compound  symmetry  case  method  remark  result
skutterudite SrPt4Ge12  -  -  LDA (VWN)  -  density of states within about 0.4 eV of the Fermi energy 0.481 states/eV per atom
ZrPtSe2Te2  P-3m1  -  HISS  -  density of states within about 0.4 eV of the Fermi energy 0.171 states/eV per atom
CaY2In9  P4/mmm, #123  substitutional Ag on the In site (site 1 of 4), substituted fraction x = 1/18  DFT-PBEsol  -  density of states within about 0.4 eV of the Fermi energy 0.415 states/eV per atom
Zr7C2N5  P-1  S substituting for N (site 1 of 3), 1 in 10  DFT-HSE06  -  density of states within about 0.4 eV of the Fermi energy 0.251 states/eV per atom
Y3GaO  Cmcm, #63  substitutional Si on the Ga site, substituted fraction x = 1/6  r²SCAN-L  -  density of states within about 0.4 eV of the Fermi energy 0.720 states/eV per atom
VIr7  Fm-3m, #225  neutral interstitial O, periodic cell with 32 atoms  r²SCAN+D3(BJ)  -  density of states within about 0.4 eV of the Fermi energy 0.688 states/eV per atom
La6GeP2Te3  P-1, #2  -  DFT (LDA)  -  density of states within about 0.4 eV of the Fermi energy 0.347 states/eV per atom
SrMo2Si2C  P4/mmm, #123  neutral Si monovacancy, periodic cell with 24 atoms  DFT-HSE06  -  density of states within about 0.4 eV of the Fermi energy 0.316 states/eV per atom
Sr3FeN3  P63/m  neutral N vacancy, 28-atom cell  DFT-r2SCAN  -  density of states within about 0.4 eV of the Fermi energy 0.189 states/eV per atom; spin polarization around the Fermi energy -7.87 %; total spin moment per cell 0.947 Bohr magnetons; largest atomic spin magnetic moment 2.595 Bohr magnetons
YRh2Sn  I4/mmm, #139  substitutional Al on the Sn site, substituted fraction x = 1/8  DFT-r2SCAN  -  density of states within about 0.4 eV of the Fermi energy 0.406 states/eV per atom
RuRh2Pt6  C2/m, #12  neutral Ru antisite on the Rh site, periodic cell with 36 atoms  DFT-HSE06  -  density of states within about 0.4 eV of the Fermi energy 1.015 states/eV per atom
phi-AgIn2  I4/mcm  Al substituting for Ag, 1 in 8  DFT-r2SCAN  -  density of states within about 0.4 eV of the Fermi energy 0.351 states/eV per atom
6H-barium ruthenium trioxide  P6_3/mmc, #194  substitutional Sn on the Ru site (site 2 of 2), substituted fraction x = 1/6  DFT-HSE06  doubtful: a missing or small moment may come from starting with too little spin, or none  density of states within about 0.4 eV of the Fermi energy 0.372 states/eV per atom
Au4In2Sb  P2_1/m, #11  -  mBEEF  -  density of states within about 0.4 eV of the Fermi energy 0.391 states/eV per atom
211 MAX phase Nb2AlC  -  -  r²SCAN+SOC  -  density of states within about 0.4 eV of the Fermi energy 0.339 states/eV per atom
Mg4Pd3Au  R-3m, #166  neutral Pd monovacancy (site 2 of 2), periodic cell with 32 atoms  DFT-PBEsol  -  density of states within about 0.4 eV of the Fermi energy 0.359 states/eV per atom